Simulation summary

PBEsol gives In4AlGaP3As3 in Cm, no. 8 a ΔHf of -0.25 eV/atom.
MACE-MPA-0 (machine-learned potential) gives Ta4Nb2C3 in Cm a ΔHf of -0.56 eV/atom.
PET-OMAD-S (machine-learned potential) gives Ag2InSn in P4/mmm, no. 123 a ΔHf of 0.02 eV/atom.
PBE gives Al3GaN4 in P63mc a ΔHf of -1.17 eV/atom.
vdW-DF-C09 gives TiNb2N3 in Cmcm, no. 63 (remark: doubtful: it includes the strain energy of another functional's geometry) a ΔHf of -1.79 eV/atom.
PBE gives GeSc2TeS3 in Imm2, no. 44 (remark: doubtful: it includes the strain energy of another functional's geometry) a ΔHf of -1.10 eV/atom.
LDA gives Li4TaNb3O12 in R3, no. 146 (remark: doubtful: it includes the strain energy of another functional's geometry) a ΔHf of -2.98 eV/atom.
PBEsol gives BaGa4Sn in P3m1, no. 156 a ΔHf of -0.31 eV/atom.